{"compound": "Hf3Nb5C5N3", "space_group": "Amm2", "method": "DFT (PBEsol)", "DOS within ~0.4 eV of E_F [states/eV per atom]": 0.310}
{"compound": "NbW2", "space_group": "I4/mmm", "system": "neutral Nb vacancy, 27-atom cell", "method": "DFT (PBE)", "mean outward displacement of first-shell atoms from the defect site [Å]": -0.029, "max. displacement of host atoms [Å]": 0.032}